Calculated properties

r2SCAN+rVV10 predicts that PbC6ClF (space group P-1) has a magnetic moment of 0.0 μB per atom.

r2SCAN gives CeNi4B (space group P6/mmm, No. 191) a magnetic moment of 0.0 μB per atom.

r2SCAN predicts that Ho2O3 (space group C2/m) (remark: 4f moments left out) has a magnetic moment of 0.0 μB per atom.

r2SCAN+rVV10 predicts that Mn4CrS5 (space group C2221, No. 20) has a magnetic moment of 0.0 μB per atom.

r2SCAN gives LiRh2Pb (space group Fm-3m, No. 225) a magnetic moment of 0.0 μB per atom.

r2SCAN gives CdPdCl6 (space group R3, No. 146) a magnetic moment of 0.0 μB per atom.

r2SCAN predicts that CaTiN2 (space group R-3m, No. 166) has a magnetic moment of 0.0 μB per atom.

r2SCAN predicts that NaZnSb (space group P4/nmm) has a magnetic moment of 0.0 μB per atom.

r2SCAN+U+rVV10 predicts that CsFeTiO4 (space group F-43m, No. 216) has a magnetic moment of 0.0 μB per atom.

r2SCAN gives KCu4S3 (space group P4/mmm, No. 123) a magnetic moment of 0.0 μB per atom.

r2SCAN+U gives Li2Fe2MoO5 (space group P-1, No. 2) a magnetic moment of 0.9 μB per atom.

PBE predicts that Cs5CuSe3 (space group P63/mmc, No. 194) has a magnetic moment of 0.0 μB per atom.